Calculated properties

## TiVGe2 [P4/mmm]
PBEsol results
remark: doubtful
phonon-limited resistivity at 300 K: 106.0 μΩ cm

## Ti2NbRu3 [P4/mmm]
r2SCAN results
density of states within about 0.2 eV of the Fermi level: 0.479 states/eV per atom
Drude plasma energy (mean over directions): 4.091 eV
Drude plasma energy (in the basal plane): 4.602 eV
Drude plasma energy (along c): 2.804 eV
resistivity times mean free path, ρλ (mean over directions): 14.89 10⁻¹⁶ Ω m²
resistivity times mean free path, ρλ (in the basal plane): 12.24 10⁻¹⁶ Ω m²

## ordered Al0.25In0.75P [P-43m]
PBEsol results
longitudinal speed of sound in a polycrystal: 5.256 km/s
transverse speed of sound in a polycrystal: 2.856 km/s
elastic Debye temperature: 329.0 K

## InGaSb2 [P4/mmm]
PBE results
volume: 27.2 Å³/atom